Computed values

Within hybrid DFT (HSE06), AlZnSbTe [Pca21, No. 29] is found to have a computed smallest direct gap of 2.03 eV and a computed Eg^SOC of 1.78 eV.
Within hybrid DFT (HSE06), gadolinium lutetium titanium oxide (Gd3LuTi4O14) [C2, No. 5] is found to have a computed smallest direct gap of 4.64 eV.
magnesium iron oxide (MgFe5O9) [P-1, No. 2] was studied in r²SCAN+U, where its computed smallest direct gap equals 0.32 eV.
Within hybrid DFT (HSE06), Sr2Si3O8 [P-1, No. 2] is found to have a computed smallest direct gap of 5.97 eV, a computed Eg^SOC of 5.97 eV, a D_calc of 2.62 g/cm^3 and an E_hull (compound itself excluded from the hull) of 34 meV/atom.